Computed values

crystal  system  method  remark  shortest edge of the pseudocubic cell [Å]  middle edge of the pseudocubic cell [Å]  longest edge of the pseudocubic cell [Å]
germanium-doped tetragonal-phase ZrO2 (P42/nmc), doping level 12.5% of cation sites  relaxed lattice parameters and positions (zero stress), one Zr28Ge4O64 SQS, no configurational averaging  r²SCAN+rVV10  not checked against measurements; the tetragonal cell is distorted, and is tetragonal only on average  5.036  5.056  5.238
germanium-doped tetragonal-phase ZrO2 (P42/nmc), doping level 6.25% of cation sites  +2% biaxial strain relative to the polar phase's (001) plane, lowest-energy orientation for this phase, one Zr30Ge2O64 SQS cell  r²SCAN+rVV10  not checked against measurements; the tetragonal cell is distorted, and is tetragonal only on average  5.041  5.143  5.402
cerium-doped tetragonal-phase Hf0.25Zr0.75O2 (P42/nmc), doping level 6.25% of cation sites  relaxed lattice parameters and positions (zero stress), one Zr23Hf7Ce2O64 SQS, no configurational averaging  r²SCAN  -  5.106  5.109  5.238
Al-doped antipolar orthorhombic Pbca ZrO2 with 6.25% Al on the cation sites and 1.56% charge-compensating O vacancies on the O sites  relaxed lattice parameters and positions (zero stress), one Zr30Al2O63 SQS, no configurational averaging  GGA-PBEsol  not checked against measurements  5.008  5.065  5.219